DFT results

hydroxylated m-HfO2(-111) with terminal and bridging OH coverages of 2.3 and 2.3 nm⁻², surface Hf atom (bonded to 6 O, and to O of the adsorbate; 1.6 Å below the adsorbate-free surface's top heavy atom) beside intact adsorbed benzaldehyde, adsorption density 0.76 nm⁻² | r²SCAN+rVV10 | Hf-O bond length (min): 2.05 Å | distance from Hf to its farthest bonded O neighbor: 2.24 Å | length of the Hf-O bond to the adsorbed species: 2.28 Å